interstitial-type O defect near the boundary of non-crystalline ZrO2 on non-crystalline Al2O3, distance to interface 2 = 5.1 Å, in a-Al2O3, CN(O) = 2 at q = +2, CN(Al) = 3 at q = -2; HISS (remark: one site in one model; shallow levels aren't counted; the defect moves or rebonds away from this site; its depth differs with its charge); stable charge state q at EF = EV (amorphous ZrO2): 2 e; charge state of lowest formation energy at the conduction band minimum of amorphous ZrO2: -2 e